Simulation summary

Calculations on BSi₂P (space group No. 122) with WC yield a formation energy of -0.2 eV per atom. Calculations on IrAsTe (space group P213) with M11 yield a theoretical band gap of 6.0 eV. Calculations on InBN₂ (space group No. 115) (pressurized to 4.5 GPa) with HSEsol yield a theoretical Eg (direct) of 2.016 eV. Calculations on LiLaTe₂ (space group No. 166) with SevenNet-l3i5 (machine-learned potential) (remark: without LO-TO splitting) yield a highest-frequency Γ mode without LO–TO splitting of 171 cm^-1. With WC, we obtain for ZnHgIn₂F₁₀ (space group No. 2) (remark: doubtful: it includes the strain energy of another functional's geometry) a formation energy of -2.1 eV per atom. Calculations on Ba₆MgZnO₈ (space group No. 155) with r2SCAN+rVV10 yield a formation energy of -2.7 eV per atom. With DFT (PBEsol), we obtain for BaAgIn₂ (space group No. 160) a resistivity ρ at 300 K of 32 μΩ cm. Calculations on VAg (space group No. 51) with DFT-LDA yield a density of states within about 0.2 eV of the Fermi energy of 0.943 states/eV per atom and a Fermi-surface average of vF of 2.781 10⁵ m/s. With r2SCAN+rVV10, we obtain for AlB₂N₃ (space group No. 8) ((001) in-plane biaxial strain of +2%, no out-of-plane cell relaxation) a strain energy per atom of 11.44 meV per atom and an avg. in-plane stress (+ = tension) of 10.66 GPa. Calculations on LiFeF₆ (space group No. 148) (in the LiOsF₆ lattice) with PET-OMat-S (machine-learned potential) (remark: without LO-TO splitting) yield a highest-frequency Γ mode without LO–TO splitting of 599 cm^-1. With PET-OMat-S (machine-learned potential), we obtain for Au2AgNiIn2 (space group C2) (+1% biaxial strain in the (010) plane) an atomic volume of 19 Å³/atom. Calculations on Sb₂S₂Se (space group No. 166) (pressurized to 1 GPa) with r2SCAN+D3(BJ) yield an atomic volume of 24 Å³/atom.